First-principles data

With the study of a defect (r²SCAN+rVV10, against HSE06's band edges), we obtain for Na_i in Bi4SiSe7 (space group P-3m1) a defect formation energy for a midgap Fermi level, minimized over the allowed atomic chemical potentials of 0.13 eV and a ΔE_f of the interstitial (E_F at mid-gap, μ of the pure element) of -1.85 eV.
With r2SCAN meta-GGA, we obtain for a (015)-oriented surface of scandium manganese germanide Sc3Mn4Ge4 (space group Immm) a surface formation energy of 1.5 J m-2.